{"formula": "the reaction Ru(Me-amd)2(CO)2* → Ru(Me-amd)2(CO)* + CO* on Al-terminated RuAl(100) precovered with 13.6 H per nm²", "case": "1.61 nm² cell, Me-amd: N,N'-dimethylacetamidinate", "xc": "rev-vdW-DF2", "remark": "the barrier may be far too high, as the path may not begin at the reactant's lowest pose; the saddle is mainly another motion than the bond's breaking", "Ru-C distance in the transition state (breaking bond) [Å]": 3.29, "magnitude of the transition state's imaginary frequency (rigid slab) [cm-1]": 87, "net Bader charge on the adsorbate in the transition state [e]": -3.38, "zero-point correction to the forward barrier [eV]": -0.04}